When ScB7N8 (Imm2) is calculated with vdW-DF, the electronic density of states near the Fermi level (within about 0.4 eV) is 0.104 states/eV per atom.

When CrTiCN (Pm) is calculated with r²SCAN (remark: doubtful: two programs disagree under PBEsol), the electronic density of states near the Fermi level (within about 0.4 eV) is 0.171 states/eV per atom.